{"formula": "CaBi2S4", "sg": "R-3m", "case": "sheet, 2 layers", "xc": "HISS", "electron affinity (EA) [eV]": 4.74}
{"formula": "In5Cl3I2(100) surface", "sg": "#12", "case": "slab thickness = 12.7 Å", "xc": "WC", "electron affinity (EA) [eV]": 3.14}
{"formula": "CsTeSe3(001) surface", "sg": "#14", "case": "slab thickness = 6.5 Å", "xc": "DFT (PBEsol)", "electron affinity (EA) [eV]": 3.42}
{"formula": "Sn3Se4(110) surface", "sg": "#12", "case": "slab thickness = 7.6 Å", "xc": "HSE06 hybrid DFT", "electron affinity (EA) [eV]": 4.39}
{"formula": "Tl5Br4I(110) surface", "sg": "#12", "case": "slab thickness = 8.9 Å", "xc": "r2SCAN meta-GGA", "electron affinity (EA) [eV]": 2.56}
{"formula": "Cs2PtH4", "sg": "P42/mnm", "case": "(100) surface, 15.2 Å film", "xc": "DFT (PBEsol)", "electron affinity (EA) [eV]": 1.29}
{"formula": "HfTiPt2Se8", "sg": "C2", "case": "sheet, 1 layer", "xc": "HSE06+D3(BJ)", "remark": "doubtful: the result may have an error that comes from the set-up or the analysis", "electron affinity (EA) [eV]": 4.49}
{"formula": "SiGe(0001) surface", "sg": "#187", "case": "6.4 Å slab, dangling bonds saturated with H", "xc": "DFT-LDA", "electron affinity (EA) [eV]": 3.73}
{"formula": "LiScI4", "sg": "#12", "case": "two-dimensional structure, 2 monolayers", "xc": "rVV10", "electron affinity (EA) [eV]": 4.72}
{"formula": "Ca2BiF(001) surface", "sg": "#129", "case": "slab thickness = 8.8 Å", "xc": "HSE06 hybrid DFT", "electron affinity (EA) [eV]": 1.90}
{"formula": "W2S3Te", "sg": "#8", "case": "two-dimensional structure, thickness 1 layer", "xc": "r2SCAN+D3(BJ)-ATM+SOC", "remark": "doubtful", "electron affinity (EA) [eV]": 4.38}
{"formula": "ScAsSe(001) surface", "sg": "#62", "case": "slab thickness = 13.6 Å", "xc": "DFT (PBEsol)", "electron affinity (EA) [eV]": 4.27}
{"formula": "Ga3Al2As5(100) surface", "sg": "#119", "case": "slab thickness = 6.0 Å", "xc": "DFT (PBEsol)", "electron affinity (EA) [eV]": 5.00}
{"formula": "Ge2SeTe", "case": "two-dimensional structure, +0.75% in-plane biaxial strain", "xc": "DFT (PBEsol)", "remark": "doubtful", "electron affinity (EA) [eV]": 3.65}
{"formula": "LuBiO2(11-20) surface", "sg": "#166", "case": "slab thickness = 5.1 Å", "xc": "HSE06 hybrid DFT", "remark": "doubtful", "electron affinity (EA) [eV]": 2.96}
{"formula": "CdO(0001) surface", "sg": "#176", "case": "slab thickness = 7.4 Å", "xc": "DFT-LDA", "electron affinity (EA) [eV]": 5.16}
{"formula": "SrBiO3", "sg": "R-3", "case": "(11-20) surface, 12.2 Å film", "xc": "TASK", "electron affinity (EA) [eV]": 3.15}
{"formula": "Li2BaSrSb2(11-20) surface", "sg": "#164", "case": "slab thickness = 4.8 Å", "xc": "r2SCAN meta-GGA", "electron affinity (EA) [eV]": 2.13}
{"formula": "Ag3MnF7", "case": "slab cut parallel to the (010) plane, thickness: approx. 11 Å, indexing: ordered cell", "xc": "HSE06 hybrid DFT", "electron affinity (EA) [eV]": 4.68}
{"formula": "K2TiBr4I2", "sg": "C2/m", "case": "(001) surface, 18.7 Å film", "xc": "HSE12", "electron affinity (EA) [eV]": 4.11}
{"formula": "Ga2AlBAs4(11-20) surface", "sg": "#160", "case": "slab thickness = 3.9 Å", "xc": "DFT (PBEsol)", "electron affinity (EA) [eV]": 3.89}
{"formula": "NaPbIrH6(110) surface", "sg": "#216", "case": "slab thickness = 10.4 Å", "xc": "DFT-LDA", "electron affinity (EA) [eV]": 3.07}
{"formula": "cristobalite-type GeO2(100) surface", "sg": "#92", "case": "slab thickness = 10.0 Å", "xc": "DFT (PBEsol)", "electron affinity (EA) [eV]": 5.06}
{"formula": "tetragonal TlS(101) surface", "sg": "#140", "case": "slab thickness = 10.2 Å", "xc": "DFT (PBEsol)", "electron affinity (EA) [eV]": 3.82}
{"formula": "CsKC2(010) surface", "sg": "#62", "case": "slab thickness = 11.7 Å", "xc": "HSE06 hybrid DFT", "electron affinity (EA) [eV]": 0.69}
{"formula": "SnGe4Si(100) surface", "sg": "#119", "case": "8.2 Å slab, dangling bonds saturated with H", "xc": "HSEsol", "electron affinity (EA) [eV]": 3.24}
{"formula": "CdHg4SeTe4(010) surface", "sg": "#44", "case": "slab thickness = 6.8 Å", "xc": "DFT (PBEsol)", "electron affinity (EA) [eV]": 4.36}
{"formula": "HfAuN(10-11) surface", "sg": "#166", "case": "slab thickness = 12.1 Å", "xc": "r2SCAN meta-GGA", "remark": "doubtful: the cells may differ in a second way, such as a distortion that only some of them made, so their differences needn't come from the stated change", "electron affinity (EA) [eV]": 4.30}
{"formula": "LiAuH2", "sg": "R-3m", "case": "(11-20) surface, 4.7 Å film", "xc": "HSE06 hybrid DFT", "electron affinity (EA) [eV]": 3.07}
{"formula": "ZnTe(010) surface", "sg": "#59", "case": "slab thickness = 19.8 Å", "xc": "HSE06 hybrid DFT", "electron affinity (EA) [eV]": 3.32, "lab value": "ZnTe (F-43m): electron affinity 3.5 eV (approximate value)"}
{"formula": "NaTaN2(110) surface", "sg": "#122", "case": "slab thickness = 11.3 Å", "xc": "TASK", "electron affinity (EA) [eV]": 1.13}
{"formula": "TeO3(10-10) surface", "sg": "#167", "case": "slab thickness = 7.2 Å", "xc": "MS0", "electron affinity (EA) [eV]": 7.15}